Simulation summary

formula; space group; system; functional; remark; result
Li5HF4; C2/m; -; PET-MAD-S 1.6 (machine-learned potential); without LO-TO splitting; highest zone-center phonon 1014 cm⁻¹
intermetallic FeCo2Pt4Ni; P2/m, No. 10; (100) plane strained biaxially by +1%; PBEsol; -; volume 13.2 Å³ per atom
ZnCdGe2As4; P1, No. 1; -; r2SCAN; -; formation energy -0.19 eV per atom
U2Pd2Sn; P4/mbm; -; HSE06; -; magnetic moment 0.93 μB per atom
Ta3V7FeAl; P3m1; on the lattice of Ta3Mn7FeAl; HSE06; -; density of states within about 0.4 eV of the Fermi level 0.656 states/eV per atom
cesium indium molybdenum oxide CsInMo2O8; P-3m1, No. 164; -; HSE06; -; "lattice constant a 5.878 Å; lattice constant c 8.288 Å; density 3.800 g/cm³; mean distance to the nearest neighbour 1.910 Å; shortest distance from Cs to its first shell of neighbours 3.339 Å; longest distance from Cs to its first shell of neighbours 3.448 Å"
intermetallic Co3Ni4; I4/mmm, No. 139; pressure: 4 GPa; PBEsol; -; magnetic moment 1.02 μB per atom
Fe5Ga4Si; P4/mmm; on the lattice of Fe5Al4Si; PBEsol; -; "density of states within about 0.2 eV of the Fermi level 0.998 states/eV per atom; spin polarisation near the Fermi level -57.11 %; largest spin moment on one atom 0.738 μB"
Mg2Ti2Ir2InAl; P-4m2, No. 115; -; HSE06; -; "lattice constant a 4.433 Å; lattice constant c 6.358 Å; density 8.911 g/cm³; mean distance to the nearest neighbour 2.700 Å; shortest distance from Ti to its first shell of neighbours 2.671 Å; longest distance from Ti to its first shell of neighbours 3.179 Å"
intermetallic ReIr8; I4/mmm, No. 139; -; PBEsol; -; bulk modulus 388 GPa
Y2FeAl4Ge2; I4/mmm; -; r2SCAN; doubtful: it includes the strain energy of another functional's geometry; formation energy -0.60 eV per atom
In2Ga3As2Bi3; Imm2, No. 44; -; PBEsol; -; volume 30.2 Å³ per atom
Cd2Hg3S2Te3; Imm2, No. 44; pressure: 1.5 GPa; PBEsol; -; volume 23.9 Å³ per atom
intermetallic AgCu2Sn4; C2/m, No. 12; in the unit cell of NiCu2Sn4; r2SCAN; -; elastic Debye temperature 227.9 K
intermetallic ScV2; P6/mmm, No. 191; -; r2SCAN; -; volume 16.4 Å³ per atom
K2MnCl4Br2; I4/mmm; -; r2SCAN; -; largest spin moment on one atom 3.076 μB